First-principles data

compound & space group & case & method & result \\
\hline
PtTi3 & Pm-3n, #223 & Ir replacing Pt (IrPt), x_Ir = 25% & optB88-vdW & density of states within about 0.4 eV of the Fermi level 1.294 states/eV per atom \\
PtFr2H2 & I4/mmm, #139 & (100)-oriented surface, 6.6 Å thick layer & r²SCAN+SOC & calculated band gap 0.00 eV \\
Zn7MgS4Se4 & P3m1, #156 & neutral vacant S site (VS) (site 3 of 4), 48-site supercell, all Δμ = 0 relative to the elemental phases & DFT (r2SCAN) & formation energy 4.22 eV \\
hexagonal Mn3Ge & P6_3/mmc, #194 & Ir replacing Ge (IrGe), site fraction 1/6 & OFR2 & density of states within about 0.4 eV of the Fermi level 1.058 states/eV per atom; spin polarisation near the Fermi level -7.62 %; net spin moment of the cell 56.55 μB; largest spin moment on one atom 3.267 μB \\